Calculated properties

[PBE] TiNbCo₄ (#216), Mo incorporated on the Nb sublattice, 1 out of 4: mean density of states in a window of roughly ±0.4 eV centred on E_F = 1.561 states/eV per atom, spin polarisation of the electronic states near the Fermi level = -10.11 %, largest on-site spin moment = 0.434 μB
[r2SCAN] ZnIn₂S₄ (#141), Li incorporated on the Zn sublattice, 1 out of 4: calculated width of the largest electronic gap close to E_F = 2.068 eV, calculated occupied-unoccupied gap = 0.000 eV [measured: undoped ZnIn2S4 (phase not stated): band gap = 2.6 eV (single crystal, photoelectric measurements)]
[vdW-DF-C09] hexagonal graphite (C), neutral C self-interstitial, simulation box of 48 atoms (remark: doubtful): total spin magnetic moment of the cell = 0.249 μB, largest on-site spin moment = 0.023 μB
[PET-OMAD-S (machine-learned potential)] ZrMoS4 (P-6m2), neutral Zr-on-Mo antisite, 24-atom cell, from the pure elements (remark: doubtful: it includes the strain energy of another functional's geometry): ΔE_f = -1.7 eV
[PET-MAD-S 1.6 (machine-learned potential)] ordered Ge₀.₂Si₀.₈C (#156), Bi incorporated on the Si sublattice (site 2 of 4), 1 out of 16: energy of substitution = 5.5 eV
[r2SCAN] Sc₅In₂N₇ (#12), neutral Sc vacancy (site 2 of 3), simulation box of 42 atoms (remark: doubtful: the moment doesn't fit the electron count, so bands are partly filled on this k-mesh): total spin magnetic moment of the cell = 2.444 μB, largest on-site spin moment = 0.333 μB
[r²SCAN+D3(BJ)] ordered W₀.₅Mo₀.₅S₁.₂₅Se₀.₇₅ (#8), two-dimensional structure, 1-layer (remark: doubtful): electron affinity (EA) = 3.7 eV
[PBEsol] ordered Hf₀.₆Zr₀.₄C (#166), Sc incorporated on the Zr sublattice, 16.7% Sc doping: a = 3.272 Å, c = 40.10 Å, average nearest-neighbor distance at the 6-coordinate dopant site = 2.336 Å, change in cell volume per atom = -0.246 %
[PBE] CoNiCu (Imm2), (010) surface, 5.4 Å film: spin polarisation of the electronic states near the Fermi level = -74.27 %, largest on-site spin moment = 1.947 μB
[PBE] ordered ZrSi₀.₅Ge₁.₅ (#8) (remark: doubtful: it includes the strain energy of another functional's geometry): formation energy per atom = -0.6 eV/atom
[PBEsol] YNi2B2C (I4/mmm), La substituting for Y, 1 in 5: a = 3.554 Å, c = 10.19 Å, average nearest-neighbor distance at the 4-coordinate dopant site = 2.594 Å, change in cell volume per atom = 1.577 %
[PBE] (010)-oriented Al₃BP₄ surface (#8), thickness t = 3.7 Å: calculated lowest direct band-gap energy E_dir = 1.923 eV
[PET-MAD-S 1.6 (machine-learned potential)] MoW₂N₃ (#155), neutral W vacancy, 24-atom supercell, referenced to the pure elements: ΔE_f = -2.3 eV
[HSE06@PBE] Cd₅MgS₅Se (#157): calculated band gap = 2.2 eV
[revTPSS] YSc₄N₅ (#87) (remark: doubtful: it includes the strain energy of another functional's geometry): formation energy per atom = -1.9 eV/atom
[PBEsol] (110)-oriented Na₃Pb₂ surface (#12), thickness t = 15.2 Å (remark: doubtful): mean density of states in a window of roughly ±0.2 eV centred on E_F = 0.496 states/eV per atom